According to HSE06, the (100) surface of ScIn4N5 in I4/m (14.6 Å film) has a computed band gap of 0.78 eV. At the r2SCAN+rVV10 level, the (10-11) surface of V4Cr in R-3m (10.3 Å film) shows a computed band gap of 0.00 eV. According to HSE06, Lu2Na2SO3 in C2 (remark: doubtful: the cell's symmetry or starting geometry may have kept it from a lower structure) has a computed band gap of 4.67 eV. According to PBEsol, the (100) surface of TaNb2W8 in C2/m (7.8 Å film) has a computed band gap of 0.00 eV. At the HISS level, the AgCoY4 (100) surface in C2/c (slab thickness = 4.1 Å) shows a computed band gap of 0.00 eV. According to r2SCAN+SOC, RuV2Ti in F-43m has a computed band gap of 0.00 eV. According to HSE06, the Al2Ag2Co (11-20) surface in R3m (slab thickness = 8.4 Å) has a computed band gap of 0.00 eV. According to HSE06, AgSc6Te2 in P-62m has a computed band gap of 0.00 eV. According to optB88-vdW, the CoTi (100) surface in Pnma (slab thickness = 7.8 Å) has a computed band gap of 0.00 eV. In experiments on bulk CoTi (Pm-3m), the band gap is 0 eV (a metal, no gap). According to PBEsol, the tetragonal CoRh2Sb (100) surface (slab thickness = 7.9 Å) has a computed band gap of 0.00 eV. At the vdW-DF2 level, the V7Ge (100) surface in I4/mmm (slab thickness = 10.5 Å) shows a computed band gap of 0.00 eV. According to PBEsol, the (0001) surface of D019 Ti3Sn in P63/mmc (9.4 Å film) has a computed band gap of 0.00 eV.